Computed values

formula; symmetry; system; method; result
Ga5Al2P3Sb4; R3m; at 3 GPa; hybrid DFT (HSE06); calculated band gap 0.23 eV
orthorhombic Mg2CdZnTe4; Pmm2, orthorhombic; -; DFT-PBEsol; volume 32.1 Å³/atom
monoclinic ordered ScSi0.5Ge0.5; Pm, monoclinic; -; hybrid DFT (HSE06); "density of states within about 0.4 eV of the Fermi level 0.387 states/eV per atom; highest zone-centre vibration of the computed cell 359.3 cm⁻¹; energy of mixing from ScSi and ScGe in the Cmcm structure 7.970 meV/atom"
monoclinic GaVO4; P2/c, monoclinic; -; OFR2; calculated band gap 1.57 eV